Computed values

FeRu3Si2 in #123 by r2SCAN meta-GGA → wavelength of the dip in reflectivity 400 nm, dip reflectance 48 %
Sr2Ir3CuAs4 in P-4m2 by r2SCAN meta-GGA → Sr-4d N(EF) per eV per Sr atom 0.32, Ir-5d N(EF) per eV per Ir atom 0.77, Cu-3d N(EF) per eV per Cu atom 0.22, As-4s N(EF) per eV per As atom 0.040, As-4p N(EF) per eV per As atom 0.39